Computed values

cubic Hf3Mn2GaN [No. 227] / PBEsol (remark: the magnetic order is undecided) / largest atomic magnetic moment: 1.49 μ_B / μ0M: 0.29 T / unsigned degree of spin polarisation at EF: 28 % / energy of the lowest non-ferromagnetic order relative to the ferromagnetic state: 4 meV per magnetic atom
monoclinic SnV2O5 [No. 15] / r²SCAN+U / calculated bandgap energy: 1.18 eV
tetragonal Ni9Pt [No. 123] / r2SCAN / largest atomic magnetic moment: 0.85 μ_B / μ0M: 0.74 T / unsigned degree of spin polarisation at EF: 76 % / energy of the lowest non-ferromagnetic order relative to the ferromagnetic state: 5 meV per magnetic atom
monoclinic Ta4Mn5CoAl2 [No. 12], (112) slab / r2SCAN / surface energy per unit area: 2.65 J/m^2
monoclinic RbTiTe2 [No. 12], (10-1) slab / r2SCAN / surface energy per unit area: 0.13 J/m^2
triclinic Si3B4 [No. 2] / r2SCAN / formation energy: 0.09 eV/atom
monoclinic Pd5Ag2Si3 [No. 6] / r2SCAN / density ρ: 9.30 g/cm3 / formation energy with respect to competing phases: 50 meV/atom / energy of cohesion: 4.49 eV/atom / N(EF): 0.17 per eV per atom
Mo5Si2 [I4/mmm] / r2SCAN / formation energy: -0.21 eV/atom
monoclinic Ru2WO7 [No. 4] / r²SCAN+rVV10 / density ρ: 7.52 g/cm3 / formation energy with respect to competing phases: 32 meV/atom / energy of cohesion: 5.82 eV/atom / N(EF): 0.24 per eV per atom
orthorhombic Sm2CrNiSi4 [No. 59], (112) slab / r2SCAN / E_vac − EF: 3.78 eV
Fe3Si4O12 [P-1] / r²SCAN+U+rVV10 / bulk modulus B0: 74 GPa
La3Co14Ir [P-62m] / r²SCAN with spin-orbit coupling, self-consistent / magnetic anisotropy constant K (r²SCAN, self-consistent): 3.13 MJ/m³ / self-consistent r2SCAN magnetic anisotropy energy per magnetic atom: 0.378 meV
Cs4Ca10BrClF22 [Amm2], no spin / r2SCAN / formation energy: -3.82 eV/atom
Rh2PdSi3 [P-62m] / r2SCAN / atomic volume: 14.9 Å³/atom
orthorhombic Ba2MoO4 [No. 62] / r2SCAN / total magnetic moment per atom: 0.00 μB/atom
tetragonal Ta8Fe16Zn3Ge5 [No. 123], double counting: fixed, bands: pbesol, kelvin: 600 / PBEsol+DMFT at 600 K with a fixed double counting / DMFT magnetic-ion character of the band-edge states (lesser of the two edge values, 0 if there is no gap or a broad band defines it): 0.00 %
Mn2CrSbS6 [P-1] / r²SCAN+rVV10 / calculated direct gap Eg^dir: 0.51 eV
hexagonal Mg2NiSn [No. 194] / r2SCAN / atomic volume: 18.1 Å³/atom
monoclinic CoAgGe [No. 14] / r2SCAN / density ρ: 8.93 g/cm3 / formation energy with respect to competing phases: 78 meV/atom / energy of cohesion: 3.82 eV/atom / N(EF): 0.21 per eV per atom
orthorhombic W4MnSi2 [No. 65] / r2SCAN / density ρ: 14.46 g/cm3 / formation energy with respect to competing phases: 102 meV/atom / energy of cohesion: 6.43 eV/atom / N(EF): 0.55 per eV per atom
SrBi2O4 [C2] / optB86b-vdW / formation energy: -1.67 eV/atom
monoclinic BeGa2SiN4 [No. 7] / r2SCAN / calculated direct gap Eg^dir: 4.14 eV
rhombohedral Rb2YSbSe2S2 [No. 166] / vdW-DF3-opt2 / density ρ: 4.39 g/cm3 / formation energy with respect to competing phases: 8 meV/atom
triclinic MgSc2WO4N2 [No. 1] / r2SCAN / total magnetic moment per atom: 0.00 μB/atom